Simulation summary

| Compound | Space group | Case | Functional | Remark | Surface energy per unit area [J/m2] | expt. |
|---|---|---|---|---|---|---|
| (10-11)-oriented Ni6MoSi6 surface | P6/mmm | 3.7 Å thick film | DFT (PBE) | - | 1.66 | - |
| (110)-oriented CuAu-type LiBi surface | - | 11.8 Å thick film | DFT-LDA | doubtful: it includes the strain energy of another functional's geometry | 0.53 | - |
| (010)-oriented monoclinic NaOH surface | P21/m | 5.1 Å thick film | DFT (PBEsol) | - | 0.50 | - |
| zinc-blende GaP | F-43m | (110) surface, 7.8 Å film | DFT-LDA | doubtful: it includes the strain energy of another functional's geometry | 0.97 | surface energy = 1.9 J/m² (zinc-blende, (110) face) |
| (110)-oriented PtCoGeSi surface | P4mm | 9.3 Å thick film | PET-OMat-S (machine-learned potential) | - | 0.72 | - |
| (010)-oriented GaAlAs2 surface | Cm | 10.0 Å thick film | DFT-LDA | doubtful: it includes the strain energy of another functional's geometry | 0.78 | - |
| zinc-blende BP | F-43m | (110) surface, 6.4 Å film | WC | doubtful: it includes the strain energy of another functional's geometry | 2.17 | - |
| Pd2GeSi | Pmn21 | (100) surface, 7.0 Å film | PET-OMat-S (machine-learned potential) | - | 1.06 | - |